{"compound": "WMoP2I2", "space_group": "Pmc21", "method": "r²SCAN+D3(BJ)", "maximum distance from W to its first-shell neighbors [Å]": 3.009}
{"compound": "orthorhombic ordered W0.25Mo0.75SeTe", "space_group": "Imm2, No. 44", "method": "rVV10", "maximum distance from W to its first-shell neighbors [Å]": 2.768}
{"compound": "W2MoN3", "space_group": "Imm2", "system": "+1.2% biaxial strain in the (001) plane", "method": "r2SCAN", "maximum distance from W to its first-shell neighbors [Å]": 2.231, "strain along the (001) plane normal [%]": -0.825}
{"compound": "monoclinic ordered W0.8Mo0.2N", "space_group": "Cm, No. 8", "system": "at 8 GPa", "method": "r2SCAN", "maximum distance from W to its first-shell neighbors [Å]": 2.195, "dilatation ΔV/V [%]": -1.998}
{"compound": "WMo2ReSe8", "space_group": "Pmm2", "method": "PBE+D3(BJ)", "maximum distance from W to its first-shell neighbors [Å]": 2.529}
{"compound": "orthorhombic ordered W0.5Mo0.5", "space_group": "Imma, No. 74", "system": "-1.2% uniaxial strain along [010]", "method": "PBEsol", "maximum distance from W to its first-shell neighbors [Å]": 2.733, "average lateral strain [%]": 0.372}
{"compound": "monoclinic ordered W0.25Mo0.75Se0.5Te1.5", "space_group": "Cm, No. 8", "system": "-1.5% uniaxial strain along [010]", "method": "rev-vdW-DF2", "maximum distance from W to its first-shell neighbors [Å]": 2.732, "average lateral strain [%]": 0.291}
{"compound": "orthorhombic W3Ag", "space_group": "Cmmm, No. 65", "system": "at 3 GPa", "method": "PBEsol", "maximum distance from W to its first-shell neighbors [Å]": 3.197, "dilatation ΔV/V [%]": -1.173}